Calculated properties

According to RPBE, interstitial B at the metastable form of the coincidence interface of C54 TiSi2(001) with N-terminated wurtzite AlN(000-1) (1 solute atom/0.79 nm², supercell matching 4:9 surface cells, rotation θ = 0.1°, ε(AlN) = 2.5%, 1.9%, with a < b < c) (remark: the same calculation in r2SCAN missed its lab check; an idealized interface, with no sites tried inside the AlN; the clean interface may be only metastable; the conductor would break within itself first; the fracture surfaces are metastable; includes a transfer of charge that parted faces wouldn't have) has a Rice-Wang change in cleavage work per impurity atom (negative when embrittling), impurity left on the AlN side of the cleaved interface of -2.77 eV. According to PBEsol, Hf at the coincidence interface of Mo(110) with β-Si3N4(0001) (one solute atom per 1.05 nm², matched at 15:2 surface cells, rotated by 19.5°, Si3N4 strained by 3.6% and 1.5%) (remark: the same calculation in r2SCAN missed its lab check; an idealized interface, with no sites tried inside the Si3N4; the fracture surfaces are metastable; the parted face has a broken bond, near which the guest sits; includes a transfer of charge that parted faces wouldn't have) has a Rice-Wang change in cleavage work per impurity atom (negative when embrittling), impurity left on the Si3N4 side of the cleaved interface of -1.66 eV. According to PBEsol, the Ru(0001)/bcc Ta(110) CSL heterointerface containing Nb (solute coverage 1 atom per 0.76 nm², 6:5 coincidence cell, 19.5° rotation, Ta strained 0.2% and -1.8%) (remark: the same calculation in r2SCAN missed its lab check; an idealized interface, with no sites tried inside the Ta; the conductor would break within itself first) has a solute-induced change in the work of separation per solute atom in the Rice-Wang model, solute on the Ru side after fracture (negative = embrittling) of -0.31 eV. At the PBEsol level, interstitial oxygen at the (113)[1-10] Σ11 symmetric tilt grain boundary of fluorite NiSi2 (one solute per 0.72 nm² of boundary area) (remark: not checked against measurements; it's nearly two separate defects in one place; the fracture surfaces are metastable; the cut leaves faces that lie above the crystal's plain ones) shows a change in ideal work of separation per segregant atom, Rice-Wang thermodynamic model, segregant remaining at its as-fractured site (negative if embrittling) of 1.14 eV. At the RPBE level, Ag at the Cu(111)/Mo(110) coincidence interface (solute coverage 1 atom per 1.11 nm², 10:8 coincidence cell, 5.3° rotation, Mo strained 0.3% and -1.7%) (remark: the same calculation in r2SCAN missed its lab check; an idealized interface, with no sites tried inside the Mo; the conductor would break within itself first) shows a solute-induced change in the work of separation per solute atom in the Rice-Wang model, solute on the Cu side after fracture (negative = embrittling) of -0.37 eV. According to PBEsol, Cu at the coincidence interface of Ir(111) with N-terminated WC-type TaN(0001) (one solute atom per 1.02 nm², matched at 16:13 surface cells, rotated by 13.9°, TaN strained by 2.7% and 2.7%) (remark: the same calculation in r2SCAN missed its lab check; an idealized interface, with no sites tried inside the TaN; the fracture surfaces are metastable) has a solute-induced change in the work of separation per solute atom in the Rice-Wang model, solute on the Ir side after fracture (negative = embrittling) of -1.11 eV. According to RPBE, Ge solute at the (10-13)[1-210] symmetrical tilt grain boundary in hcp Ru (one solute per 0.67 nm² of boundary area) (remark: only its sign in r2SCAN was checked against measurements) has a Rice-Wang change in work of separation per solute atom, solute at its most stable site on either fracture surface (negative if embrittling) of -1.39 eV. At the r²SCAN level, In at the Σ19 (116)[1-10] symmetric tilt grain boundary in bcc Mo (one solute atom per 0.61 nm²) (remark: only its sign was checked against measurements) shows a Rice-Wang change in work of separation per solute atom, solute at its most stable site on either fracture surface (negative if embrittling) of -1.53 eV and a change in the Griffith work of interfacial separation due to the solute (most stable site on either fracture surface) of -0.40 J m-2. According to RPBE, a Ru_Co substitutional defect at the Σ5 (310)[001] symmetric tilt GB in CoSi2 (fluorite) (one solute per 0.89 nm² of boundary area) (remark: not checked against measurements; the host has moments that may be an artifact; the fracture surfaces are metastable) has a change in ideal work of separation per segregant atom, Rice-Wang thermodynamic model, segregant remaining at its as-fractured site (negative if embrittling) of 0.12 eV. At the RPBE level, Mo at the coincidence interface of Cu(111) with Si-terminated 3C-SiC(111) (one solute atom per 0.72 nm², matched at 13:9 surface cells, rotated by 13.9°, SiC strained by -1.4% and -1.4%) (remark: the same calculation in r2SCAN missed its lab check; an idealized interface, with no sites tried inside the SiC; the conductor would break within itself first) shows a solute-induced change in the work of separation per solute atom in the Rice-Wang model, solute on the Cu side after fracture (negative = embrittling) of 1.03 eV. At the RPBE level, Fe at the coincidence interface of Ru(0001) with β-Si3N4(0001) (one solute atom per 1.58 nm², matched at 25:3 surface cells, rotated by 30°, Si3N4 strained by 2.6% and 2.6%) (remark: the same calculation in r2SCAN missed its lab check; an idealized interface, with no sites tried inside the Si3N4; the fracture surfaces are metastable; includes a transfer of charge that parted faces wouldn't have) shows a Rice-Wang change in cleavage work per impurity atom (negative when embrittling), impurity left on the Si3N4 side of the cleaved interface of 0.83 eV. According to r²SCAN, interstitial F at the coincidence interface of Si-terminated NiSi2(111) with N-terminated TiN(111) (one solute atom per 0.88 nm², matched at 7:12 surface cells, rotated by 10.9°, TiN strained by -2.8% and -2.8%) (remark: this method missed its lab check; an idealized interface, with no sites tried inside the TiN; the fracture surfaces are metastable; the conductor would break within itself first) has a Rice-Wang change in cleavage work per impurity atom (negative when embrittling), impurity left on the NiSi2 side of the cleaved interface of -2.24 eV and a ΔW_sep/A, solute on the NiSi2 fracture surface of -0.41 J m-2. At the PBEsol level, Mn substituting for Ru at the Σ9 (221)[1-10] symmetric tilt grain boundary in CsCl-type RuAl (one solute atom per 0.80 nm²) (remark: not checked against measurements; the fracture surfaces are metastable) shows a Rice-Wang change in work of separation per solute atom, solute at its most stable site on either fracture surface (negative if embrittling) of -0.93 eV. According to PBEsol, Mg substituting for Rh at the Σ3 (112)[1-10] symmetric tilt grain boundary in CsCl-type RhAl (one solute atom per 0.87 nm²) (remark: not checked against measurements) has a Rice-Wang change in work of separation per solute atom, solute at its most stable site on either fracture surface (negative if embrittling) of -1.93 eV. According to RPBE, the Pt atom at the Mo/Ta coincidence interface with Mo(110) ∥ bcc Ta(110) (solute coverage 1 atom per 0.63 nm², 9:8 coincidence cell, 19.5° rotation, Ta strained 1.1% and 1.1%) (remark: the same calculation in r2SCAN missed its lab check; an idealized interface, with no sites tried inside the Ta; an atom of the conductor has entered the other material) has a solute-induced change in the work of separation per solute atom in the Rice-Wang model, solute on the Mo side after fracture (negative = embrittling) of -0.75 eV. According to r²SCAN, Cr at the Σ5 (210)[001] symmetric tilt grain boundary in fcc Cu (one solute atom per 0.86 nm²) (remark: only its sign was checked against measurements) has a Rice-Wang change in work of separation per solute atom, solute at its most stable site on either fracture surface (negative if embrittling) of 0.11 eV and a change in the Griffith work of interfacial separation due to the solute (most stable site on either fracture surface) of 0.02 J m-2.